DFT results

ordered W₀.₅Mo₀.₅S₂ [Pmmn] | PET-OMat-S+D3(BJ) (machine-learned potential) | formation energy per atom: -1.0 eV atom⁻¹
Al₃Pt₄Ge [R3] | PBE (remark: doubtful: it includes the strain energy of another functional's geometry) | formation energy per atom: -0.8 eV atom⁻¹
ordered W₀.₅Mo₀.₅Al₅ [P312] | PBE | formation energy per atom: -0.2 eV atom⁻¹
WTaCN [Pmm2] | PBEsol | formation energy per atom: -0.8 eV atom⁻¹
ordered AlP₀.₂As₀.₈ [R3m] | PET-OMat-S (machine-learned potential) | formation energy per atom: -0.5 eV atom⁻¹
HgMg₅Cd₆S₆Te₆ [P31m] | r2SCAN+D4 (remark: doubtful: it includes the strain energy of another functional's geometry) | formation energy per atom: -0.8 eV atom⁻¹
ordered AgAl₀.₇₅Ga₀.₂₅O₂ [R-3m] | PBEsol | formation energy per atom: -1.9 eV atom⁻¹
ordered In₀.₅Ga₀.₅S₀.₃₇₅Se₀.₆₂₅ [Pm] | PET-OMAD-S+D3(BJ) (machine-learned potential) | formation energy per atom: -0.5 eV atom⁻¹